Simulation summary

When monolayer ZrS3 stacked on monolayer WS2 is calculated with r2SCAN+rVV10 with HSE06 band edges (remark: this method failed a lab check: barrier for holes), the ΔEv (bottom layer relative to the top layer) is 0.734 eV.
We ran r2SCAN+rVV10 with HSE06 band edges on PtSSe on WSe2 (remark: this method failed a lab check: barrier for holes) and found that its ΔEv (bottom layer relative to the top layer) is 0.727 eV.
We ran r2SCAN+rVV10 with HSE06 band edges on monolayer SnS stacked on monolayer TiNBr (remark: unreliable, as it has next to no gap; this method failed a lab check: barrier for holes) and found that its ΔEv (bottom layer relative to the top layer) is -1.07 eV.
We ran r2SCAN+rVV10 with HSE06 band edges on monolayer HgI2 stacked on monolayer HfNCl (remark: this method failed a lab check: barrier for holes) and found that its ΔEv (bottom layer relative to the top layer) is -1.00 eV.
When monolayer ZrNCl stacked on monolayer GaS is calculated with r2SCAN+rVV10 with HSE06 band edges (remark: this method failed a lab check: barrier for holes), the ΔEv (bottom layer relative to the top layer) is 0.605 eV.
When monolayer MgAl2S4 stacked on monolayer In2Se3-tet is calculated with r2SCAN+rVV10 with HSE06 band edges (remark: this method failed a lab check: barrier for holes), the ΔEv (bottom layer relative to the top layer) is 0.455 eV.
When monolayer YOBr stacked on monolayer In2Se3-tet is calculated with r2SCAN+rVV10 with HSE06 band edges (remark: this method failed a lab check: barrier for holes), the ΔEv (bottom layer relative to the top layer) is 2.55 eV.
When monolayer MoSeS stacked on monolayer PtSeTe is calculated with r2SCAN+rVV10 with HSE06 band edges (remark: this method failed a lab check: barrier for holes), the ΔEv (bottom layer relative to the top layer) is 1.31 eV.